{"compound": "zinc- and niobium-codoped wurtzite GaN, with 4.17% and 2.08% of cation sites occupied, respectively", "system": "single-domain, fully relaxed Ga45Zn2NbN48 supercell, one special quasi-random structure", "method": "r2SCAN+rVV10", "remark": "this method missed its lab check", "piezo coefficient d33 [pm/V]": 2.9, "piezo coefficient d31 [pm/V]": -1.5, "piezo coefficient d15 [pm/V]": -3.2, "thin-film piezoelectric coefficient d33,f along c, substrate-clamped [pm/V]": 2.14}
{"compound": "formation of cyclo[CH2CH2CH2CH2CH2CH]* and H* from cyclo[CH2CH2CH2CH2CH2CH2]* on the TiN(100) facet with N/Ti termination", "method": "harmonic transition-state theory on RPBE//rev-vdW-DF2", "remark": "the reactant is unbound in this method, so this means little", "log₁₀ of the forward rate constant k_f (s⁻¹) at 200 °C": -7.7, "log₁₀ of the forward rate constant k_f (s⁻¹) at 300 °C": -4.4, "log₁₀ of the forward rate constant k_f (s⁻¹) at 400 °C": -2.1}
{"compound": "ALD surface step NH3* + F* → NH2* + HF* on Mo(321) with 7.2 nm⁻² of preadsorbed F", "system": "periodic surface cell of 1.11 square nanometres", "method": "optB88-vdW//rev-vdW-DF2", "remark": "the same calculation in rev-vdW-DF2 missed its lab check on clean surfaces' barriers", "activation energy relative to the separately adsorbed reactants [eV]": 1.44, "change in apparent activation energy relative to the clean surface, both measured from the gas phase [eV]": 0.64}
{"compound": "Si2N2O", "space_group": "Cmc21", "system": "Sn on Si's site, charge -1, spin 1/2, about C1 symmetry, nucleus: Si with 1 O at 1.61 Å and 3 N at 1.66 to 1.75 Å, 3.07 Å from the atom with the most spin", "method": "HSE06", "remark": "this charge is never the stable one", "Voronoi spin population of the atom [electrons]": 0.009, "l = 0 projected spin population in the atom's PAW sphere [electrons]": -0.001, "net p-electron spin within the atom's projector augmented-wave sphere [electrons]": 0.002, "atomic d spin population ρ_d (PAW sphere) [electrons]": 0.003}
{"compound": "InGaZnO4 with an amorphous structure", "system": "In atom (bonded to 6 O; 4.00 Å from the defect) at an O vacancy holding one H (charge -1; as H on metal; the missing O was bonded to 2 Ga and 1 Zn; nearest metals Ga at 1.6 Å, Zn at 1.6 Å, Ga at 1.9 Å, Zn at 3.6 Å and Ga at 3.8 Å)", "method": "r2SCAN", "remark": "such values missed their lab check, which had only other elements; a learned potential made the glass; metals trap two of the electrons, and in HSE06 such forms are almost never as stable as charge +1; includes a lasting rearrangement of the glass", "QCC C_Q for In-115 [MHz]": 154, "electric-field-gradient (EFG) asymmetry η": 0.75}
{"compound": "Si(100)-(2×1) with one OH and one H coadsorbed on each dimer in a non-alternating arrangement along the row", "system": "C atom (in CH3; bonded to 3 H, and to Si of the surface) of reacted AlMe3 (split into C2H7AlO (with OH from the slab, on O) and CH3 (on Si)), adsorption density 0.85 nm⁻²", "method": "HSE06 ΔSCF on r2SCAN+rVV10 geometries", "remark": "its lab check passed, but had no case like this; other products may be lower", "carbon 1s ionisation energy referred to the adsorbate-free surface's vacuum level after calibration against a single measured line [eV]": 288.39}
{"compound": "aqueous equilibrium [MoO3(OH)]⁻ + C2H2O4 ⇌ [MoO2(C2O4)(OH)(H2O)]⁻", "system": "ligand, in any protonation state: oxalate", "method": "r2SCAN-D4/SMD//B3LYP-D4 with no outer waters", "remark": "not checked against measurements, and ωB97M-V/SMD's mean absolute error on binding constants is 8.1 log units", "log K at 25 °C": 7.7}
{"compound": "a-SiO2 slab with 4.1 surface OH per nm²", "system": "MoCl5 adsorbed on a full inhibitor layer of (tert-butyl)(dimethylamino)dimethylsilane (bound by SiMe2(tBu)(NMe2) + H* → SiC6H15* + C2H7N; 2.1 per nm²), less one molecule per cell,, cell footprint 1.45 nm², gas pressure set to 10 Pa", "method": "transition-state theory on optB88-vdW//r2SCAN+rVV10", "remark": "not checked against measurements; one patch of a glass that a learned potential made; the slab has a lower form; with estimated vibrations", "base-10 logarithm of the equilibrium fractional coverage of the intact adsorbate at 400 °C, without reactions": -6.8}
{"compound": "gas-phase DEA channel LaO(OH) + e⁻ → LaO⁻ + OH", "method": "B2GP-PLYP-D3(BJ)//ωB97X-D3(BJ)", "remark": "not checked against measurements", "0 K thermochemical limit for the reaction [eV]": 3.73}
{"compound": "gas-phase dissociative electron attachment e⁻ + CH2=C=O → CH2C⁻ + O", "system": "parent molecule: ketene", "method": "PBE0-D3(BJ)//ωB97X-D3(BJ)", "remark": "not checked against measurements", "0 K thermochemical limit for the reaction [eV]": 6.84}
{"compound": "amorphous Si3N4 with 4.3 NH2 and 4.3 NH per nm²", "system": "reaction N-H* + HfCl4 → N-HfCl3* + HCl at a full inhibitor layer of acetylacetone (enol) (bound by Hacac + NH2* → C5H7O2* + NH3; 3.4 per nm²), less one molecule per cell,, 1.16 nm² cell, gas at 10 Pa", "method": "transition-state theory on ωB97M-V//r2SCAN+rVV10", "remark": "not checked against measurements; from a constrained structure, not a true saddle; its edge-sharing tetrahedra may be unusually reactive; one patch of a glass that a learned potential made; the separated products may be too high; the slab has a lower form; with estimated vibrations", "base-10 logarithm of the per-site net rate in s⁻¹ at 150 °C, assuming no competing reactions": -4.9, "base-10 logarithm of the per-site net rate in s⁻¹ at 250 °C, assuming no competing reactions": -1.0, "base-10 logarithm of the per-site net rate in s⁻¹ at 350 °C, assuming no competing reactions": -0.1}
{"compound": "Al-substituted Pbca HfO2 (antipolar orthorhombic), Al/(all cations) = 6.25%, compensating O vacancy site fraction = 1.56%", "system": "lattice-matched to the polar phase's (111) plane under -2% biaxial strain, own minimum-energy orientation, cation disorder from a single Hf30Al2O63 SQS", "method": "r2SCAN+rVV10", "remark": "not checked against measurements", "shortest pseudocubic lattice parameter [Å]": 4.949, "length of the middle pseudocubic axis [Å]": 4.980, "largest pseudocubic lattice parameter [Å]": 5.158}
{"compound": "amorphous InGaZnO_x (In/Ga/Zn molar ratio 1/1/2)", "system": "Zn atom (neighbours O at 1.88, 1.91 and 2.00 Å; H at 1.80 Å; nearest metal In at 3.05 Å; 1.8 Å from the defect) at an O vacancy holding two H (charge +2; as one H on metal and a hydroxyl; the missing O was bonded to 1 In, 1 Ga and 2 Zn; nearest metals In at 2.0 Å, Zn at 2.2 Å, Zn at 2.4 Å, Ga at 2.6 Å and Zn at 3.5 Å)", "method": "HSE06 ΔSCF on r2SCAN geometries", "remark": "not checked against measurements; a learned potential made the glass; includes a lasting rearrangement of the glass; without the cell's charged background, about 0.2 eV higher per unit of positive charge", "Zn 2p chemical shift in binding energy, referenced to the average of all Zn sites in the defect-free film [eV]": 0.55}
{"compound": "alpha-aluminum oxide", "system": "RTA, 300 K", "method": "PBEsol (partly with r2SCAN force constants) + Boltzmann transport (3- and 4-phonon and isotope scattering)", "phonon MFP Λ at κ_cum/κ_L = 10% [nm]": 6.1, "phonon MFP Λ at κ_cum/κ_L = 50% [nm]": 51, "phonon MFP Λ at κ_cum/κ_L = 90% [nm]": 640}
{"compound": "atomic F adsorbed on Si-terminated tetragonal WSi2(112)", "method": "RPBE//rev-vdW-DF2", "remark": "the same calculation in rev-vdW-DF2 missed its lab check", "adsorption energy, with more negative values meaning stronger binding [eV]": -5.26, "formation energy with HF(g) and H2(g) as reference states [eV]": -1.58}
{"compound": "reaction Al(CH3CH(CH2)CH3)2* + ScCp2Cl* → Al(CH3CH(CH2)CH3)2Cl* + ScCp2* on Al/Sc-terminated Al3Sc(111)", "method": "RPBE//rev-vdW-DF2", "remark": "this method puts whole depositions too far uphill", "Δ_rE for separately adsorbed species [eV]": 0.60}